Simulation summary

When tetragonal intermetallic Ta4Nb4Tc [I4/mmm] is calculated with DFT-r2SCAN, the ratio of absorption cross-section to particle volume for a small sphere suspended in water at wavelengths of 400 to 700 nm is 12 μm²/μm³ and the ratio of absorption cross-section to particle volume for a small sphere suspended in water at wavelengths of 700 to 1350 nm is 5.1 μm²/μm³. When triclinic gold tin telluride AuSnTe3 [P-1] is calculated with r²SCAN+rVV10, the ratio of absorption cross-section to particle volume for a small sphere suspended in water at wavelengths of 400 to 700 nm is 12 μm²/μm³ and the ratio of absorption cross-section to particle volume for a small sphere suspended in water at wavelengths of 700 to 1350 nm is 4.1 μm²/μm³. When hexagonal NbAs (niobium arsenide) [P6_3/mmc] is calculated with DFT-r2SCAN, the ratio of absorption cross-section to particle volume for a small sphere suspended in water at wavelengths of 400 to 700 nm is 14 μm²/μm³ and the ratio of absorption cross-section to particle volume for a small sphere suspended in water at wavelengths of 700 to 1350 nm is 4.1 μm²/μm³. When hexagonal niobium cobalt aluminum silicide Nb3CoAl3Si2 [P-62m] is calculated with DFT-r2SCAN, the ratio of absorption cross-section to particle volume for a small sphere suspended in water at wavelengths of 400 to 700 nm is 13 μm²/μm³ and the ratio of absorption cross-section to particle volume for a small sphere suspended in water at wavelengths of 700 to 1350 nm is 3.5 μm²/μm³. We ran DFT-r2SCAN on monoclinic Sr2Tc2Si2C [C2/m] and found that its ratio of absorption cross-section to particle volume for a small sphere suspended in water at wavelengths of 400 to 700 nm is 15 μm²/μm³ and its ratio of absorption cross-section to particle volume for a small sphere suspended in water at wavelengths of 700 to 1350 nm is 6.2 μm²/μm³. When monoclinic intermetallic MgAg8Ga2 [C2/m] is calculated with DFT-r2SCAN, the ratio of absorption cross-section to particle volume for a small sphere suspended in water at wavelengths of 400 to 700 nm is 17 μm²/μm³ and the ratio of absorption cross-section to particle volume for a small sphere suspended in water at wavelengths of 700 to 1350 nm is 2.5 μm²/μm³. We ran DFT-r2SCAN on monoclinic intermetallic KPt2Pb2 [C2/m] and found that its ratio of absorption cross-section to particle volume for a small sphere suspended in water at wavelengths of 400 to 700 nm is 23 μm²/μm³ and its ratio of absorption cross-section to particle volume for a small sphere suspended in water at wavelengths of 700 to 1350 nm is 6.6 μm²/μm³. We ran DFT-r2SCAN on Y4IrZn3 [P4/mmm] and found that its ratio of absorption cross-section to particle volume for a small sphere suspended in water at wavelengths of 400 to 700 nm is 18 μm²/μm³ and its ratio of absorption cross-section to particle volume for a small sphere suspended in water at wavelengths of 700 to 1350 nm is 7.6 μm²/μm³. We ran DFT-r2SCAN on monoclinic intermetallic Pd2Au2Zn3 [C2/m] and found that its ratio of absorption cross-section to particle volume for a small sphere suspended in water at wavelengths of 400 to 700 nm is 25 μm²/μm³ and its ratio of absorption cross-section to particle volume for a small sphere suspended in water at wavelengths of 700 to 1350 nm is 3.8 μm²/μm³. When tetragonal intermetallic RhPt3Cu2 [P4/mmm] is calculated with DFT-r2SCAN, the ratio of absorption cross-section to particle volume for a small sphere suspended in water at wavelengths of 400 to 700 nm is 14 μm²/μm³ and the ratio of absorption cross-section to particle volume for a small sphere suspended in water at wavelengths of 700 to 1350 nm is 2.7 μm²/μm³. We ran DFT-r2SCAN on Sr3Pt2Zn3 [Cmcm] and found that its ratio of absorption cross-section to particle volume for a small sphere suspended in water at wavelengths of 400 to 700 nm is 24 μm²/μm³ and its ratio of absorption cross-section to particle volume for a small sphere suspended in water at wavelengths of 700 to 1350 nm is 7.0 μm²/μm³. When monoclinic intermetallic TiCu9 [C2/m] is calculated with DFT-r2SCAN, the ratio of absorption cross-section to particle volume for a small sphere suspended in water at wavelengths of 400 to 700 nm is 13 μm²/μm³ and the ratio of absorption cross-section to particle volume for a small sphere suspended in water at wavelengths of 700 to 1350 nm is 3.9 μm²/μm³.